Calculated properties

PBE0 gives a defect pair of a C substitutional on O and a Zr substitutional on Hf (C_O–Zr_Hf) in baddeleyite-type HfO2 (remark: C_O–Zr_Hf(+6) has rearranged away from the named sites; C_O–Zr_Hf(+6) may not be converged; the host may rearrange around C_O(+6); C_O(+6) may not be converged) a binding energy for C_O^•••••• + Zr_Hf^× ⇌ (C_O-Zr_Hf)^•••••• (isolated defects minus complex) of 0.01 eV.